crystal & symmetry & functional & result \\
\hline
D019 Fe3Sn & P63/mmc & DFT (r2SCAN) & E$_{form}$ 0.06 eV/atom \\
BaV$_{2}$O$_{6}$(001) slab & C222 & r2SCAN+rVV10 & surface energy σ 0.69 J m⁻² \\
SrCu$_{4}$Al$_{2}$(310) slab & I4/mcm & DFT (r2SCAN) & adsorption energy of intact CH$_{4}$ (r²SCAN) -0.19 eV \\
FeVTe$_{3}$ & P2$_{1}$/m & hybrid DFT (HSE06) & theoretical VBM–CBM gap 0.00 eV \\
monoclinic LaPt$_{2}$Ge$_{2}$(201) slab & P2$_{1}$/c & DFT (r2SCAN) & surface energy σ 1.22 J m⁻² \\
CdGaAsS & Pca21 & r2SCAN+rVV10 & theoretical VBM–CBM gap 1.25 eV \\
Co2(HPO2S)(HPO3)·2H2O & Pca21 & r2SCAN+rVV10 & net spin moment 0.00 μB/atom \\
CaScBi & I4/mmm & DFT (r2SCAN) & E$_{form}$ -0.83 eV/atom \\